Calculated properties

Compound & Space group & Theory & Result \\
\hline
MgMnBr4 & P2/m & r2SCAN+U+rVV10 & Mn 3d orbital occupancy per atom 5.2; occupied Mn 3d band centre relative to the VBM -3.19 eV; Br 4p orbital occupancy per atom 5.6; occupied Br 4p band centre relative to the VBM -2.17 eV \\
CsHgZnCl5 & C2/c & r2SCAN+rVV10 & Cl 3p orbital occupancy per atom 5.7; occupied Cl 3p band centre relative to the VBM -1.45 eV \\
CaLa2MgNi & P4/mmm & r²SCAN & La 5d orbital occupancy per atom 2.6; occupied La 5d band center relative to the Fermi level -1.52 eV; La 4f orbital occupancy per atom 0.2; occupied La 4f band center relative to the Fermi level -1.54 eV; Ni 3d orbital occupancy per atom 8.9; occupied Ni 3d band center relative to the Fermi level -2.49 eV \\
Rb2Zr6O13 & C2/m & r²SCAN & Rb 4p orbital occupancy per atom 6.0; occupied Rb 4p band centre relative to the VBM -8.55 eV; Zr 4d orbital occupancy per atom 1.8; occupied Zr 4d band centre relative to the VBM -2.60 eV; O 2p orbital occupancy per atom 4.9; occupied O 2p band centre relative to the VBM -1.68 eV \\
SnSb & I4mm & r2SCAN+rVV10 & Sn 5s orbital occupancy per atom 1.6; occupied Sn 5s band center relative to the Fermi level -7.03 eV; Sn 5p orbital occupancy per atom 2.4; occupied Sn 5p band center relative to the Fermi level -3.42 eV; Sb 5s orbital occupancy per atom 1.6; occupied Sb 5s band center relative to the Fermi level -9.26 eV \\
Sr2AgSn3 & Fmmm & r²SCAN & Ag 4d orbital occupancy per atom 9.8; occupied Ag 4d band center relative to the Fermi level -5.30 eV; Sn 5s orbital occupancy per atom 1.5; occupied Sn 5s band center relative to the Fermi level -7.73 eV; Sn 5p orbital occupancy per atom 3.4; occupied Sn 5p band center relative to the Fermi level -2.44 eV \\
Y2AgGa3 & Cm & r²SCAN & Y 4d orbital occupancy per atom 2.1; occupied Y 4d band center relative to the Fermi level -2.23 eV; Ag 4d orbital occupancy per atom 9.7; occupied Ag 4d band center relative to the Fermi level -5.44 eV; Ga 4s orbital occupancy per atom 1.1; occupied Ga 4s band center relative to the Fermi level -6.84 eV \\
WPt8Zn2 & C2/m & r²SCAN & W 5d orbital occupancy per atom 4.8; occupied W 5d band center relative to the Fermi level -3.75 eV; Pt 5d orbital occupancy per atom 9.0; occupied Pt 5d band center relative to the Fermi level -3.58 eV; Zn 3d orbital occupancy per atom 10; occupied Zn 3d band center relative to the Fermi level -7.31 eV \\
Y5BiSb4 & Immm & r2SCAN+rVV10 & Y 4d orbital occupancy per atom 2.0; Bi 6s orbital occupancy per atom 1.6; occupied Bi 6s band center relative to the Fermi level -10.80 eV; Bi 6p orbital occupancy per atom 3.9; occupied Bi 6p band center relative to the Fermi level -2.17 eV; Sb 5s orbital occupancy per atom 1.5 \\
B2 ScZn & - & r²SCAN & Sc 3d orbital occupancy per atom 2.1; occupied Sc 3d band center relative to the Fermi level -1.58 eV; Zn 3d orbital occupancy per atom 9.9; occupied Zn 3d band center relative to the Fermi level -7.24 eV \\
Ba2UTiS6 & C2/m & r2SCAN+rVV10 & Ba 5p orbital occupancy per atom 6.0; occupied Ba 5p band center relative to the Fermi level -13.43 eV; U 6d orbital occupancy per atom 2.8; U 5f orbital occupancy per atom 2.9; occupied U 5f band center relative to the Fermi level -1.72 eV; Ti 3d orbital occupancy per atom 2.7 \\
Pr5Tl3 & I4/mcm & r²SCAN & Pr 5d orbital occupancy per atom 2.1; occupied Pr 5d band center relative to the Fermi level -1.22 eV; Tl 6s orbital occupancy per atom 1.3; occupied Tl 6s band center relative to the Fermi level -6.56 eV; Tl 6p orbital occupancy per atom 2.3; occupied Tl 6p band center relative to the Fermi level -1.25 eV \\
C6H18Cl2N2O2 & P-1 & r2SCAN+rVV10 & C 2p orbital occupancy per atom 2.9; occupied C 2p band centre relative to the VBM -5.16 eV; H 1s orbital occupancy per atom 0.6; occupied H 1s band centre relative to the VBM -5.49 eV; O 2p orbital occupancy per atom 4.8; occupied O 2p band centre relative to the VBM -3.55 eV \\
PdInBi3 & C2/m & r2SCAN+rVV10 & Pd 4d orbital occupancy per atom 9.3; occupied Pd 4d band center relative to the Fermi level -3.53 eV; In 5s orbital occupancy per atom 1.3; occupied In 5s band center relative to the Fermi level -5.40 eV; In 5p orbital occupancy per atom 1.8; Bi 6s orbital occupancy per atom 1.9 \\
CaLa2Ni & Cmcm & r²SCAN & La 5d orbital occupancy per atom 2.6; occupied La 5d band center relative to the Fermi level -1.38 eV; La 4f orbital occupancy per atom 0.1; occupied La 4f band center relative to the Fermi level -1.31 eV; Ni 3d orbital occupancy per atom 8.8; occupied Ni 3d band center relative to the Fermi level -1.91 eV \\
YIr4Si2 & P42/mnm & r²SCAN & Y 4d orbital occupancy per atom 2.2; occupied Y 4d band center relative to the Fermi level -3.26 eV; Ir 5d orbital occupancy per atom 8.0; occupied Ir 5d band center relative to the Fermi level -3.54 eV; Si 3p orbital occupancy per atom 2.8; occupied Si 3p band center relative to the Fermi level -4.80 eV \\
RbAuBr6 & P-1 & r2SCAN+rVV10 & Rb 4p orbital occupancy per atom 6.0; occupied Rb 4p band centre relative to the VBM -9.32 eV; Au 5d orbital occupancy per atom 9.2; occupied Au 5d band centre relative to the VBM -3.90 eV; Br 4p orbital occupancy per atom 5.3; occupied Br 4p band centre relative to the VBM -1.76 eV \\
MnRhPtGa & Pmmm & r²SCAN & Mn 3d orbital occupancy per atom 5.5; occupied Mn 3d band center relative to the Fermi level -2.87 eV; Rh 4d orbital occupancy per atom 8.5; occupied Rh 4d band center relative to the Fermi level -2.58 eV; Pt 5d orbital occupancy per atom 9.0; occupied Pt 5d band center relative to the Fermi level -3.80 eV \\
VZn6 & Fm-3m & r²SCAN & V 3d orbital occupancy per atom 4.4; occupied V 3d band center relative to the Fermi level -1.24 eV; Zn 3d orbital occupancy per atom 10; occupied Zn 3d band center relative to the Fermi level -7.42 eV \\
CaAg4Si2 & Cmmm & r²SCAN & Ag 4d orbital occupancy per atom 9.8; occupied Ag 4d band center relative to the Fermi level -5.16 eV; Si 3p orbital occupancy per atom 3.5; occupied Si 3p band center relative to the Fermi level -3.20 eV \\
C9H12N2O5 & P21 & r2SCAN+rVV10 & C 2p orbital occupancy per atom 2.7; occupied C 2p band centre relative to the VBM -4.41 eV; H 1s orbital occupancy per atom 0.6; occupied H 1s band centre relative to the VBM -5.67 eV; O 2p orbital occupancy per atom 4.7; occupied O 2p band centre relative to the VBM -2.92 eV \\
Th5PSe4 & I4/mmm & r2SCAN+rVV10 & Th 6d orbital occupancy per atom 2.8; Th 5f orbital occupancy per atom 0.6; occupied Th 5f band center relative to the Fermi level -1.88 eV; P 3p orbital occupancy per atom 3.6; occupied P 3p band center relative to the Fermi level -3.40 eV; Se 4p orbital occupancy per atom 4.2 \\
NiAsS & P213 & r²SCAN & Ni 3d orbital occupancy per atom 8.7; occupied Ni 3d band center relative to the Fermi level -2.70 eV; As 4s orbital occupancy per atom 1.8; occupied As 4s band center relative to the Fermi level -11.28 eV; As 4p orbital occupancy per atom 3.2; occupied As 4p band center relative to the Fermi level -4.33 eV \\
K2FeIrO6 & Fm-3m & r2SCAN+U & K 3p orbital occupancy per atom 5.9; occupied K 3p band center relative to the Fermi level -11.55 eV; Fe 3d orbital occupancy per atom 5.7; occupied Fe 3d band center relative to the Fermi level -6.01 eV; Ir 5d orbital occupancy per atom 5.9; occupied Ir 5d band center relative to the Fermi level -5.83 eV \\
Sc5Ge4 & C2/m & r²SCAN & Sc 3d orbital occupancy per atom 1.9; occupied Sc 3d band center relative to the Fermi level -1.75 eV; Ge 4s orbital occupancy per atom 1.4; occupied Ge 4s band center relative to the Fermi level -8.90 eV; Ge 4p orbital occupancy per atom 3.2; occupied Ge 4p band center relative to the Fermi level -2.89 eV \\
CsTlCaF6 & Imma & r²SCAN & F 2p orbital occupancy per atom 5.7; occupied F 2p band centre relative to the VBM -1.20 eV \\
BaCu2 & I41/amd & r²SCAN & Ba 5p orbital occupancy per atom 6.0; occupied Ba 5p band center relative to the Fermi level -13.89 eV; Cu 3d orbital occupancy per atom 9.9; occupied Cu 3d band center relative to the Fermi level -2.93 eV \\
C16H11BrO2 & P-1 & r2SCAN+rVV10 & C 2p orbital occupancy per atom 2.8; occupied C 2p band centre relative to the VBM -5.10 eV; H 1s orbital occupancy per atom 0.7; occupied H 1s band centre relative to the VBM -5.92 eV; O 2p orbital occupancy per atom 4.5; occupied O 2p band centre relative to the VBM -4.55 eV \\
BaNp2F11 & Ima2 & r2SCAN+U & F 2p orbital occupancy per atom 5.5; occupied F 2p band centre relative to the VBM -3.93 eV \\
C26H24Cl2FeN8O10S2 & P-1 & r2SCAN+rVV10 & Cl 3p orbital occupancy per atom 1.4; occupied Cl 3p band centre relative to the VBM -9.15 eV \\
Zr4Zn2In & Cc & r²SCAN & Zr 4d orbital occupancy per atom 3.3; occupied Zr 4d band center relative to the Fermi level -1.42 eV; Zn 3d orbital occupancy per atom 9.9; occupied Zn 3d band center relative to the Fermi level -7.22 eV; In 5s orbital occupancy per atom 1.2; occupied In 5s band center relative to the Fermi level -5.83 eV \\
CuTi6N4 & Cmcm & r²SCAN & Cu 3d orbital occupancy per atom 9.6; occupied Cu 3d band center relative to the Fermi level -3.76 eV; Ti 3d orbital occupancy per atom 2.7; occupied Ti 3d band center relative to the Fermi level -2.91 eV; N 2p orbital occupancy per atom 4.2; occupied N 2p band center relative to the Fermi level -5.46 eV \\